First-principles data

* Ge2N2O in Cmc2_1, No. 36: r²SCAN ΔEf -0.66 eV per atom
* Pd5NiSi3 in Amm2, No. 38: GGA-PBEsol ΔEf -0.69 eV per atom
* HfNiP in Pnma: GGA-PBE ΔEf -1.07 eV per atom
* TaN in P6_3/mmc, No. 194: PET-MAD-S 1.6 (machine-learned potential) ΔEf -1.08 eV per atom [expt.: TaN (phase not stated): formation enthalpy = -252.3 kJ/mol (298 K)]
* AsSbSe3 in R3m: r²SCAN (remark: doubtful: it includes the strain energy of another functional's geometry) ΔEf -0.15 eV per atom
* Pd3Co3Si2Ge in Pm, No. 6: revTPSS (remark: doubtful: it includes the strain energy of another functional's geometry) ΔEf -0.42 eV per atom
* Sn3C2Si in P3m1, No. 156: GGA-PBEsol ΔEf 0.42 eV per atom
* Hf2TiSe6 in P-3m1, No. 164: PBE+D3(BJ) ΔEf -1.24 eV per atom